First-principles data

Zn7Cu in Fmmm by MACE-MPA-0 (machine-learned potential) -> lowest optical phonon at the zone centre (negative if imaginary) 66.79 cm⁻¹
CaB<sub>2</sub>Te<sub>4</sub> in I4/m, no. 87 by PBEsol -> lowest optical phonon at the zone centre (negative if imaginary) -93.26 cm⁻¹
RuAlO<sub>3</sub> in R-3, no. 148 by SevenNet-0 (machine-learned potential) (remark: without LO-TO splitting) -> highest zone-center phonon 626 cm⁻¹
BaMnAl<sub>6</sub> in P4/mmm, no. 123 by HSE06 (remark: doubtful: it relaxed to a cell whose proportions differ from the given one's by over 8%) -> volume 21.7 Å³ per atom
PbAl<sub>2</sub>HfO<sub>6</sub> in Amm2, no. 38 by HSE06 -> calculated smallest direct gap 4.796 eV, median energy of the optical transitions 9.979 eV
Nb4Mo2Si3Ge in Immm by rev-vdW-DF2 (remark: doubtful: it includes the strain energy of another functional's geometry) -> energy relative to the Amm2 order -1.427 meV/atom
tungsten bronze K<sub>2</sub>LaNb<sub>5</sub>O<sub>15</sub>, (001) biaxial strain, ε = -2.4% by DD-PBE0 -> calculated smallest direct gap 3.819 eV
GeSn3TeSe3 in Imma, Imma order with 42% unlike pairs by SG4 (remark: doubtful: it includes the strain energy of another functional's geometry) -> energy relative to the Amm2 order 4.566 meV/atom